As$_2$Na$_2$V (space group Ibam) by r²SCAN → unsigned quadrupole coupling constant (QCC) of V 3.74 MHz, highest V NQR frequency 0.795 MHz, EFG V$_{zz}$ (As) 15.5 ×10²¹ V/m², η of the EFG at As 0.35, unsigned quadrupole coupling constant (QCC) of As 117 MHz, highest As NQR frequency 59.6 MHz
Cu$_2$K$_2$Te$_4$Zr (space group C222) by r2SCAN+rVV10 → unsigned quadrupole coupling constant (QCC) of Zr 12.4 MHz, highest Zr NQR frequency 3.72 MHz, EFG V$_{zz}$ (Te) 16.6 ×10²¹ V/m², η of the EFG at Te 0.78